Calculations on In7AlAs8 (Pmm2) with r²SCAN yield a distance from arsenic to the furthest atom in its first coordination sphere of 2.660 Å.